DFT (r2SCAN) predicts that Ca4MgTe3S2 (Imm2) has an effective mass of electrons of 0.47 m0. EAM (force field) predicts that a (110)-oriented surface of Cu3NiPt (Imm2, No. 44) (t_film = 6.3 Å) has a surface energy γ of 1.98 J/m². DFT (r2SCAN) gives a neutral Ti vacancy (site 2 of 2) in WTi3Mo2C6 (C2/m) (36-atom cell, from the pure elements) a formation energy of 5.33 eV. DFT (r2SCAN) predicts that MgZn2CdSSeTe2 (P1) has a volume of 27.1 Å^3/atom. DFT (r2SCAN) predicts that the (11-20) surface of La2Au6Al (P-3m1) (12.5 Å film) has a computed band gap Eg of 0.00 eV. evGW@r²SCAN predicts that GaCd2AgS2Se2 (Cm, No. 8) has a computed maximum gap around the Fermi energy of 0.911 eV and a computed HOMO-LUMO energy gap ΔEHL of 0.911 eV. DFT (r2SCAN) predicts that MgLaCuP2 (P3m1) has a volume of 20.6 Å^3/atom. hybrid DFT (HSE06) gives a (110)-oriented surface of InBN2 (I-42d, No. 122) (t_film = 6.3 Å) a CBM depth below vacuum of 3.70 eV. DFT-PBEsol predicts that a cadmium dopant on a gallium site in GaNi2La2 (C2/c, No. 15) (1-in-6 replacement) has a ΔE_sub of 0.86 eV. HSE06+D3(BJ) gives a neutral Se vacancy (site 4 of 4) in HfPt4S2Se8 (P-3m1) (45-atom cell, from the pure elements) (remark: doubtful: it includes the strain energy of another functional's geometry) a formation energy of 2.44 eV. DFT-PBEsol gives a (100)-cut slab of ZnLaAs2 (~8 Å thick, indexed on the ordered crystal's axes, outermost Zn replaced by Mg) an average nearest-neighbor distance of 2.635 angstrom, a thickness between the outermost atoms of 7.396 angstrom and a nearest-neighbour separation between a substitutional atom and the host film of 2.564 angstrom. AM05 predicts that a (110)-oriented surface of NiPt4Co (P4/mmm, No. 123) (t_film = 3.8 Å) has a near-Fermi-level density of states (DOS, window half-width ≈ 0.2 eV) of 1.640 states/eV per atom, a spin polarization around the Fermi energy of -28.55 % and a maximum local spin moment of 2.034 Bohr magnetons. DFT-PBEsol gives an antimony dopant on a selenium site in Sn2Pb2SeTe3 (P1, No. 1) (1-in-4 replacement) a unit-cell edge length a of 4.427 angstrom, a b-axis lattice constant of 7.681 angstrom, a lattice parameter c of 7.731 angstrom, a ⟨d⟩ from the doped site to its 6 NNs of 3.075 angstrom and a relative change in mean atomic volume of 0.007 %. PET-OMat-S (machine-learned potential) predicts that a neutral indium-on-aluminum antisite defect (next to 10 Al and 2 In) in Al8In (I4/mmm, No. 139) (27-atom supercell, Al-rich conditions) has a formation energy of -0.09 eV. optB88-vdW predicts that a neutral O vacancy (site 2 of 3) in Hf3SnO8 (C2/m) (36-atom cell, from the pure elements) (remark: doubtful: it includes the strain energy of another functional's geometry) has a formation energy of 4.83 eV. HISS gives the (110) surface of monoclinic ZrO2 (P21/c) (7.3 Å film) an ionization energy of 7.66 eV. DFT (r2SCAN) gives Ag3Pt (Pm-3m, No. 221) a near-Fermi-level density of states (DOS, window half-width ≈ 0.2 eV) of 0.291 states/eV per atom and a mean Fermi velocity ⟨vF⟩ of 9.814 10⁵ m/s. HSEsol+SOC predicts that the (11-20) surface of HfTiNbN3 (P3m1) (6.2 Å film) has a computed band gap Eg of 0.00 eV. DFT-PBEsol predicts that Ta4V2Ti3HfC10 (Pm, No. 6) has a near-Fermi-level density of states (DOS, window half-width ≈ 0.4 eV) of 0.332 states/eV per atom and an enthalpy of mixing ΔH_mix from the R3m end members Ti2VTa2C5 and Hf2VTa2C5 of 7.400 meV/atom. hybrid DFT (HSE06) predicts that a (110) film of Mg3PdZn (about 9 Å thick (on the ordered crystal's own axes), with In for the outermost Mg) has a work function of 4.10 eV. DFT (r2SCAN) gives a neutral silver vacancy defect (next to 11 Ag and 1 Cr) in Ag8Cr (I4/mmm, No. 139) (supercell of 27 atoms) a near-Fermi-level density of states (DOS, window half-width ≈ 0.4 eV) of 0.283 states/eV per atom, a net spin magnetic moment per cell of 13.69 Bohr magnetons and a maximum local spin moment of 4.159 Bohr magnetons. DFT (LDA) gives Sn substituting for Ga (site 4 of 7) in Ga7AlP2Sb6 (Cm) (1 in 21) (remark: doubtful) a net spin magnetic moment per cell of 0.382 Bohr magnetons and a maximum local spin moment of 0.079 Bohr magnetons. r²SCAN+rVV10 gives a two-dimensional crystal of In3SeF7 (remark: doubtful) an ionization energy of 7.85 eV. hybrid DFT (HSE06) gives Sc substituting for Hf (16-fold site) in HfCr3 (C2/m) (1 in 9) a near-Fermi-level density of states (DOS, window half-width ≈ 0.4 eV) of 0.490 states/eV per atom.